First-principles data

SCAN gives CdAg [P4/mmm, No. 123] (remark: doubtful: it includes the strain energy of another functional's geometry) a mixing enthalpy (reference states: Cd and Ag, both in space group Fm3̄m) of -83.11 meV/atom.